Crystal & Symmetry & Method & Result \\
\hline
monoclinic FK$_{2}$N$_{2}$ & C2/m & HSE06 hybrid DFT & maximum absolute local magnetic moment on N (atomic-sphere integration) 0.15 μB \\
trigonal BaCdIO$_{6}$ & P312 & HSE06 hybrid DFT & maximum absolute local magnetic moment on O (atomic-sphere integration) 0.29 μB \\
Sr3NiRh2O9 & P-3m1 & HSE06 hybrid DFT & maximum absolute local magnetic moment on Ni (atomic-sphere integration) 1.74 μB; maximum absolute local magnetic moment on Rh (atomic-sphere integration) 1.14 μB; maximum absolute local magnetic moment on O (atomic-sphere integration) 0.21 μB \\
monoclinic copper titanium oxide Cu$_{3}$TiO$_{4}$ & C2/m & HSE06 hybrid DFT & maximum absolute local magnetic moment on Cu (atomic-sphere integration) 0.73 μB; maximum absolute local magnetic moment on O (atomic-sphere integration) 0.12 μB \\
trigonal barium magnesium platinum oxide Ba$_{3}$MgPt$_{2}$O$_{9}$ & P$\bar{3}$m1 & HSE06 hybrid DFT & maximum absolute local magnetic moment on Pt (atomic-sphere integration) 0.39 μB; maximum absolute local magnetic moment on O (atomic-sphere integration) 0.16 μB \\
rhombohedral zinc aluminum fluoride ZnAlF$_{6}$ & R$\bar{3}$ & HSE06 hybrid DFT & maximum absolute local magnetic moment on Zn (atomic-sphere integration) 0.27 μB; maximum absolute local magnetic moment on F (atomic-sphere integration) 0.18 μB \\
K4NaCe3S8 & R-3m & HSE06 hybrid DFT & maximum absolute local magnetic moment on Ce (atomic-sphere integration) 0.99 μB \\
trigonal nickel chromium chloride NiCrCl$_{6}$ & P$\bar{3}$1m & HSE06 hybrid DFT & maximum absolute local magnetic moment on Cr (atomic-sphere integration) 2.81 μB; maximum absolute local magnetic moment on Ni (atomic-sphere integration) 1.26 μB \\
cubic barium scandium uranium oxide Ba$_{4}$Sc$_{3}$UO$_{12}$ & Im$\bar{3}$m & HSE06 hybrid DFT & maximum absolute local magnetic moment on O (atomic-sphere integration) 0.25 μB \\
Pa2CHTe2 & Ibam & HSE06 hybrid DFT & maximum absolute local magnetic moment on Pa (atomic-sphere integration) 0.68 μB \\
cubic barium magnesium platinum oxide Ba$_{2}$MgPtO$_{6}$ & Fm$\bar{3}$m & HSE06 hybrid DFT & maximum absolute local magnetic moment on Pt (atomic-sphere integration) 0.71 μB; maximum absolute local magnetic moment on O (atomic-sphere integration) 0.19 μB \\
rhombohedral strontium silver fluoride SrAgF$_{6}$ & R$\bar{3}$m & HSE06 hybrid DFT & maximum absolute local magnetic moment on Ag (atomic-sphere integration) 0.45 μB \\
rhombohedral zinc chromium oxide Zn$_{3}$Cr$_{3}$O$_{8}$ & R$\bar{3}$m & HSE06 hybrid DFT & maximum absolute local magnetic moment on Cr (atomic-sphere integration) 2.58 μB \\
Cs2NaNiCl6 & P-3m1 & HSE06 hybrid DFT & maximum absolute local magnetic moment on Ni (atomic-sphere integration) 1.28 μB \\
rhombohedral rubidium cerium magnesium sulfide Rb$_{3}$Ce$_{3}$MgS$_{8}$ & R$\bar{3}$m & HSE06 hybrid DFT & maximum absolute local magnetic moment on Ce (atomic-sphere integration) 0.99 μB \\
CuPd3O6 & R3 & HSE06 hybrid DFT & maximum absolute local magnetic moment on Pd (atomic-sphere integration) 1.13 μB; maximum absolute local magnetic moment on Cu (atomic-sphere integration) 0.77 μB \\